DFT results

[HSE06] cubic strontium titanate (Pm-3m), Br_{O} center: Br–Ti nearest-neighbour bond length for charge +1 = 2.38 Å, distance of the Br atom from the lattice site, charge +1 = 0.35 Å